First-principles data

At the r²SCAN level, ThU2CO4 (R-3m) shows a ρ of 10.99 g/cm^3 and a cohesive energy Ec of 7.43 eV/atom.
At the r²SCAN level, GdY2As2 (R-3m) shows a ρ of 5.71 g/cm^3, an energy relative to the most stable decomposition products of 94 meV per atom, a cohesive energy Ec of 4.96 eV/atom and an electronic density of states at the Fermi level N(EF) of 0.50 per eV per atom.